Calculated properties

| Crystal | Symmetry | Method | Result |
|---|---|---|---|
| Li5NCl2 | R-3m | vdW-DF3-opt2 | computed bandgap 2.04 eV |
| cubic Mg-Zr-Ir-In compound MgZrIrIn | F-43m | PET-OMAD-S (machine-learned potential) | mean atomic volume 17.7 Å³/atom |
| tetragonal Ni-Co-Al compound NiCo2Al3 | P4/mmm | rVV10 | enthalpy of formation -0.62 eV/atom |
| orthorhombic Na3Ba2CaP2As | Amm2 | HISS | computed bandgap 2.14 eV |